DFT results

- monoclinic Ba₆SbS₂Cl₃ (C2/m, No. 12): r2SCAN+rVV10 occupation n_5p per Ba atom 5.9, EF-referenced center of mass of the occupied Ba 5p partial DOS -14.79 eV, occupation n_5s per Sb atom 1.8, EF-referenced center of mass of the occupied Sb 5s partial DOS -8.91 eV, occupation n_5p per Sb atom 5.0, EF-referenced center of mass of the occupied Sb 5p partial DOS -2.11 eV
- triclinic Sn₂CrCsBr₈ (P1̄, No. 2): r2SCAN+U+rVV10 mh* (21° from c) 1.1 m_0, hole effective mass at 18° from the a axis 3.2 m_0, hole effective mass mh* at 13° from the b* axis 9.8 m_0
- cubic UCeTl₂O₆ (Fm3̄m, No. 225): r²SCAN mean atoms-in-molecules (AIM) charge on Tl 0.76 e, mean atoms-in-molecules (AIM) charge on Ce 2.40 e, mean atoms-in-molecules (AIM) charge on U 2.99 e, mean atoms-in-molecules (AIM) charge on O -1.15 e
- orthorhombic ZrAg₂Fr₂Te₄ (C222, No. 21): r2SCAN+rVV10 Vzz at the Fr nucleus -8.53 ×10²¹ V/m², electric field gradient asymmetry η at the francium nucleus 0.23, Vzz at the Zr nucleus -0.097 ×10²¹ V/m², electric field gradient asymmetry η at the zirconium nucleus 0.52, absolute value of the nuclear quadrupole coupling constant of zirconium 0.411 MHz, highest-frequency Zr NQR line 0.118 MHz